Computed values

Measurements on unstrained Cs2SiF6 (cubic, Fm-3m) find a refractive index of 1.391 (at 589 nm).
Q: What does r2SCAN+D3(BJ) give for cubic cesium hexafluorosilicate [Fm-3m] (+1% uniaxial deformation along [111])?
A: The lowest optical phonon frequency at Γ (imaginary shown as negative) is 67.62 cm⁻¹, the average ε∞ is 1.985, the n_avg (long-wavelength limit, mean over directions) is 1.409 and the refractive index difference ne − no is 0.000.

Task: estimate the PET-OMat-S (machine-learned potential) result for orthorhombic ordered Sn0.5Ge2.5Pb2 [Imm2].
Answer: lowest optical phonon frequency at Γ (imaginary shown as negative) 33.36 cm⁻¹

Measurements on BP (zinc-blende, F-43m) at ambient pressure find an electronic permittivity of 8.2.
Q: What does r2SCAN meta-GGA give for wurtzite boron phosphide (at a pressure of 7.5 GPa)?
A: The lowest optical phonon frequency at Γ (imaginary shown as negative) is 222.0 cm⁻¹ and the average ε∞ is 8.672.

Q: What does PET-OMat-S (machine-learned potential) give for trigonal ordered In0.5Ga0.5N [P3m1]?
A: The lowest optical phonon frequency at Γ (imaginary shown as negative) is 111.0 cm⁻¹.

Task: estimate the DFT (PBE) result for phenacite-type germanium nitride ((0001) biaxial strain, ε = +3%).
Answer: lowest optical phonon frequency at Γ (imaginary shown as negative) 106.3 cm⁻¹

Q: What does SevenNet-0 (machine-learned potential) give for orthorhombic CrMoN2 [Pmm2]?
A: The lowest optical phonon frequency at Γ (imaginary shown as negative) is 127.4 cm⁻¹.

Task: estimate the SCAN result for orthorhombic GeTiO4 [Cmmm].
Answer: lowest optical phonon frequency at Γ (imaginary shown as negative) 148.8 cm⁻¹

Q: What does DFT (PBEsol) give for double perovskite MgPb2TeO6 [Fm-3m] ((001) biaxial strain, ε = -0.75%)?
A: The lowest optical phonon frequency at Γ (imaginary shown as negative) is -124.0 cm⁻¹.

Task: estimate the GFN1-xTB (tight binding) result for rhombohedral ordered Ge0.25Si0.75 [R3m] ((0001) biaxial strain, ε = -0.75%).
Answer: lowest optical phonon frequency at Γ (imaginary shown as negative) 78.83 cm⁻¹

Task: estimate the DFT (PBE) result for a sheet of WPCl (isotropic in-plane strain of +1%).
Answer: lowest optical phonon frequency at Γ (imaginary shown as negative) 195.3 cm⁻¹

Q: What does PET-OMat-S (machine-learned potential) give for orthorhombic ordered Sn0.5Ge0.5O2 [Cmmm] (+1.2% uniaxial deformation along [010])?
A: The lowest optical phonon frequency at Γ (imaginary shown as negative) is 65.52 cm⁻¹.

Task: estimate the SevenNet-0+D3(BJ) (machine-learned potential) result for orthorhombic NaLiTa2O6 [Pmm2].
Answer: lowest optical phonon frequency at Γ (imaginary shown as negative) 69.38 cm⁻¹

Q: What does DFT (PBEsol) give for Pb2ZnS2Se [P3m1]?
A: The lowest optical phonon frequency at Γ (imaginary shown as negative) is 40.91 cm⁻¹.

Q: What does DFT (PBEsol) give for tetragonal indium tantalate [I4_1/amd]?
A: The lowest optical phonon frequency at Γ (imaginary shown as negative) is -73.14 cm⁻¹.

Q: What does DFT (PBE) give for tetragonal TiVC2 [P4/mmm]?
A: The lowest optical phonon frequency at Γ (imaginary shown as negative) is 280.0 cm⁻¹.

Task: estimate the r2SCAN meta-GGA result for trigonal Cd3S2Te [P-3m1].
Answer: lowest optical phonon frequency at Γ (imaginary shown as negative) 51.48 cm⁻¹

Q: What does DFT-LDA give for Ga [Cmce] (-2% uniaxial strain along [010])?
A: The lowest optical phonon frequency at Γ (imaginary shown as negative) is 60.81 cm⁻¹.

Q: What does CHGNet 0.3.0 (machine-learned potential) give for orthorhombic ordered Sn0.125Si0.375Ge0.5 [Amm2] ((001) biaxial strain, ε∥ = -3%, ε⊥ = 0)?
A: The lowest optical phonon frequency at Γ (imaginary shown as negative) is 26.54 cm⁻¹.

Task: estimate the PET-OMAD-S+D3(BJ) (machine-learned potential) result for InAl3As2N2 [C2].
Answer: lowest optical phonon frequency at Γ (imaginary shown as negative) 98.02 cm⁻¹

Task: estimate the DFT (PBEsol) result for chalcopyrite BeGeP2 (-3% uniaxial deformation along [001]).
Answer: lowest optical phonon frequency at Γ (imaginary shown as negative) 128.5 cm⁻¹

Task: estimate the PET-MAD-S 1.6 (machine-learned potential) result for trigonal HgGeN2 [P3m1].
Answer: lowest optical phonon frequency at Γ (imaginary shown as negative) 56.36 cm⁻¹

Q: What does PET-OMAD-S (machine-learned potential) give for monoclinic Ge2Bi2Te5 [Cm]?
A: The lowest optical phonon frequency at Γ (imaginary shown as negative) is -67.66 cm⁻¹.

Q: What does SevenNet-l3i5 (machine-learned potential) give for trigonal Ti3Mo3C4Si2 [P-3m1]?
A: The lowest optical phonon frequency at Γ (imaginary shown as negative) is 52.95 cm⁻¹.

Q: What does PET-MAD-S 1.6 (machine-learned potential) give for cubic Li3WBr6 [Fm-3m]?
A: The lowest optical phonon frequency at Γ (imaginary shown as negative) is -163.1 cm⁻¹.